Mo4S3Se2Te3 in Cm, Sb_Te (site 3 of 3), 1 out of 6 / PBE+D3(BJ) / substitutional energy: 0.95 eV
SnIn in C2/m, (010) face, 11.5 Å thick film / PET-OMat-S (machine-learned potential) / surface energy per unit area: 0.36 J/m2
Pd3W3SiGe2 in P-6 / DFT-PBEsol / DOS near EF (about ±0.4 eV): 0.614 states/eV per atom
CoNiAl2 in P21 / vdW-DF-cx / DOS near EF (about ±0.2 eV): 0.758 states/eV per atom